First-principles data

Task: estimate the HSE06 hybrid DFT result for Zr₃Ni₄Bi₂Sb₂ [I4̄2m].
Answer: calculated direct band gap 1.29 eV, calculated band gap with SOC 0.73 eV and calculated min. direct gap (incl. SOC) 1.12 eV

Q: What does r2SCAN+rVV10 give for C26H39Cl2N2O4Sc [C2]?
A: The elastic constant C11 is 16.5 GPa, the elastic constant C12 is 7.2 GPa, the elastic constant C13 is 10.6 GPa, the elastic constant C22 is 20.7 GPa, the elastic constant C23 is 7.5 GPa and the elastic constant C33 is 24.2 GPa.

Q: What does r2SCAN meta-GGA give for TaNbW₂B₄ [Pmm2]?
A: The R(450 nm) is 47 %, the R(550 nm) is 53 %, the R(633 nm) is 54 % and the R(650 nm) is 56 %.

Task: estimate the r2SCAN meta-GGA result for Y₃Ni₂PtIn₃ [P6̄2m].
Answer: calculated band-gap energy 0.00 eV

Task: estimate the r2SCAN meta-GGA result for Ti₂TaNb [F4̄3m].
Answer: interband imaginary permittivity ε″ at 0.5 eV 89, interband imaginary permittivity ε″ at 0.75 eV 44, interband imaginary permittivity ε″ at 1 eV 38, interband imaginary permittivity ε″ at 1.25 eV 29, interband imaginary permittivity ε″ at 1.5 eV 17 and interband imaginary permittivity ε″ at 2 eV 13

Task: estimate the HSE06 hybrid DFT result for Ni₉Se₈ [Fm3̄m].
Answer: calculated band-gap energy 0.00 eV

Task: estimate the r2SCAN meta-GGA result for NbRh₂Pt [P4/mmm].
Answer: R(450 nm) 66 %, R(550 nm) 63 %, R(633 nm) 64 % and R(650 nm) 65 %

Q: What does r2SCAN meta-GGA give for Y2AuAs [Cmcm]?
A: The ε1 at 633 nm is 6.6 and the imaginary part of the dielectric constant at a wavelength of 633 nm is 8.8.